[r²SCAN+rVV10] a free-standing (101) film of 8 cation layers cut from polar orthorhombic (Pca21) ZrO2, polar axis c, at +1.5% biaxial strain, with 1 × (OH⁻ added on the positive face and H⁺ added on the negative face) per 38 Å² cell (remark: not checked against measurements): polar displacement in the film's middle as a share of the bulk's (along the bulk's direction) = 103 %, polar displacement of the cations relative to the anions in the film's middle (in-plane magnitude) = 0.186 Å, polar displacement of the cations relative to the anions in the film's middle (toward the positive face) = 0.210 Å
[r²SCAN+rVV10] free-standing HfO2 slab (parent phase: polar orthorhombic Pca21, orientation: (110), cation layers: 8), polar axis c, in-plane lattice relaxed, with areas as cut, bare (remark: not checked against measurements): polar displacement in the film's middle as a share of the bulk's (along the bulk's direction) = 95 %, polar displacement of the cations relative to the anions in the film's middle (in-plane magnitude) = 0.272 Å, polar displacement of the cations relative to the anions in the film's middle (out-of-plane magnitude) = 0.000 Å
[r²SCAN+rVV10] a free-standing (010) film of 6 cation layers cut from polar orthorhombic (Pca21) Hf0.5Zr0.5O2, polar axis c, Hf and Zr in alternate planes, with 3 H2O taken up on each face per 27 Å² cell (remark: not checked against measurements): polar displacement in the film's middle as a share of the bulk's (along the bulk's direction) = 104 %, polar displacement of the cations relative to the anions in the film's middle (in-plane magnitude) = 0.300 Å, polar displacement of the cations relative to the anions in the film's middle (out-of-plane magnitude) = 0.000 Å
[r²SCAN+rVV10] freestanding (11-20)-oriented film of wurtzite GaN (P63mc, 8 cation layers thick), bare (remark: not checked against measurements): polar displacement in the film's middle as a share of the bulk's (along the bulk's direction) = 102 %, polar displacement of the cations relative to the anions in the film's middle (in-plane magnitude) = 0.651 Å, polar displacement of the cations relative to the anions in the film's middle (out-of-plane magnitude) = 0.000 Å